Computed values

We ran PBEsol ΔSCF on r²SCAN+rVV10 geometries on a surface Co atom (bonded to 7 Si, and to Ti of the adsorbate; 0.6 Å below the adsorbate-free surface's top heavy atom) beside intact adsorbed Ti(NMe2)4 on pristine CoSi₂(111) terminated by a complete Si–Co–Si triple layer (surface coverage 0.91 nm⁻²) (remark: its lab check passed, but had no case like this; its calibration, in a metal, may not carry over) and found that its Co 2p3/2 XPS peak position on a Fermi-referenced binding-energy scale calibrated with one measured line is 778.41 eV.

When S on O's site in alpha-quartz SiO2 [P3221] (net spin 1 μB at charge +1 and 0 μB at charge 0) is calculated with HSE06 + one-dimensional multiphonon theory (remark: such values missed their lab check badly, and real capture can be far faster), the direct multiphonon hole capture cross-section at 300 K, charge state 0 is 8.4e-17 cm², the direct multiphonon hole capture cross-section at 150 K, charge state 0 is 1e-16 cm², the direct multiphonon hole capture cross-section at 450 K, charge state 0 is 8.4e-17 cm², the C_p (300 K, direct multiphonon capture, defect charge q = 0 before capture) is 4.8e-10 cm³/s and the apparent activation energy E_σ for hole capture at charge 0, from the cross-section near 300 K is 0.00 eV.

We ran rev-vdW-DF2 with HSE06 band edges on B on Ta's site in Ta3N5 [Cmcm] (on the 8f site with 6 N neighbours at a mean 2.09 Å, with the pure elements as reservoirs) (remark: not checked against measurements) and found that its formation energy (E_F = E_g/2) is 3.90 eV and its favored charge state for the Fermi level at the gap center is -2 e.

We ran DFT (PBEsol) on a perovskite cell of 4 SrTiO₃ units with 1 of its strontium atoms replaced by barium ((110) film clamped to the lattice of SrRuO3, space group Pm) (remark: not checked against measurements; functionals give different space groups; for one orientation of the dopants) and found that its computed E_gap is 2.0 eV.